DFT results

compound, system, functional, remark, C 1s XPS binding energy referred to the vacuum level of the surface before adsorption and calibrated to a single measured peak [eV]
(101) surface of α-cristobalite SiO₂ with a single-silanol density of 4.9 nm⁻², "C atom (in C6H15HfN2; bonded to H, N, C and Hf) of the adsorbed product of the step O-Hf(NEtMe)3* → O-Hf(NEtMe)(NMeCHMe)* + HNEtMe (earlier: Hf(NEtMe)4 binds at O-H and loses NEtMe as HNEtMe), surface coverage 0.61 nm⁻²", HSE06 ΔSCF on r2SCAN+rVV10 geometries, "its lab check passed, but had no case like this; the product may have lower forms", 288.91